DFT results

cubic Y2O3 (Ia-3), As on O's site; HSE06; nearest-neighbour As–O distance, charge state +5 1.76 Å; Δr(As) from the lattice site, q = +5 2.23 Å; nearest-neighbour As–O distance, charge state +3 1.83 Å; Δr(As) from the lattice site, q = +3 2.20 Å; nearest-neighbour As–O distance, charge state +1 1.90 Å; Δr(As) from the lattice site, q = +1 1.39 Å
ordered Hf$_{0.5}$Zr$_{0.5}$O$_2$ (Cmmm), As substituting for Hf; r2SCAN; nearest-neighbour As–O distance, charge state +1 1.89 Å; Δr(As) from the lattice site, q = +1 0.00 Å; nearest-neighbour As–O distance, charge state -1 1.93 Å; Δr(As) from the lattice site, q = -1 0.27 Å
rhombohedral BaTiO$_3$ (R3m), As substituting for Ba; DD-RSH-CAM (remark: this charge state isn't settled); nearest-neighbour As–O distance, charge state +3 1.72 Å; Δr(As) from the lattice site, q = +3 1.53 Å; nearest-neighbour As–O distance, charge state +1 1.81 Å; Δr(As) from the lattice site, q = +1 1.01 Å
tetragonal PbTiO3 (P4mm), As on Ti's site; HSE06; nearest-neighbour As–O distance, charge state +1 1.70 Å; Δr(As) from the lattice site, q = +1 0.01 Å; nearest-neighbour As–O distance, charge state -1 1.74 Å; Δr(As) from the lattice site, q = -1 0.24 Å
α-Ga$_2$O$_3$ (R-3c), As substituting for Ga; r2SCAN; nearest-neighbour As–O distance, charge state +2 1.81 Å; Δr(As) from the lattice site, q = +2 0.13 Å; nearest-neighbour As–O distance, charge state 0 2.05 Å; Δr(As) from the lattice site, q = 0 0.04 Å
quartz-type GeO$_2$, As in an interstitial position; HSE06; nearest-neighbour As–O distance, charge state +5 1.67 Å; nearest-neighbour As–O distance, charge state +3 1.73 Å; nearest-neighbour As–O distance, charge state +1 1.78 Å; nearest-neighbour As–O distance, charge state -1 1.79 Å
ordered PbZr$_{0.5}$Ti$_{0.5}$O$_3$ (R3m), As substituting for Pb, on the 3a site with 9 O neighbours at a mean 2.77 Å; r2SCAN; nearest-neighbour As–O distance, charge state +3 1.76 Å; Δr(As) from the lattice site, q = +3 1.91 Å; nearest-neighbour As–O distance, charge state +1 1.81 Å; Δr(As) from the lattice site, q = +1 0.66 Å
t-HfO$_2$, As in an interstitial position; r2SCAN (remark: this charge state isn't settled); nearest-neighbour As–O distance, charge state +5 1.68 Å; nearest-neighbour As–O distance, charge state +4 1.77 Å; nearest-neighbour As–O distance, charge state +3 1.77 Å; nearest-neighbour As–O distance, charge state -1 1.85 Å; nearest-neighbour As–Hf distance, charge state -3 2.57 Å
C-type Sc$_2$O$_3$, As substituting for O; r2SCAN; nearest-neighbour As–O distance, charge state +1 1.90 Å; Δr(As) from the lattice site, q = +1 0.85 Å; nearest-neighbour As–Sc distance, charge state -1 2.36 Å; Δr(As) from the lattice site, q = -1 0.51 Å
ferroelectric LiNbO$_3$ (R3c), As substituting for Li; r2SCAN; nearest-neighbour As–O distance, charge state +4 1.82 Å; Δr(As) from the lattice site, q = +4 0.18 Å; nearest-neighbour As–O distance, charge state +2 1.95 Å; Δr(As) from the lattice site, q = +2 0.11 Å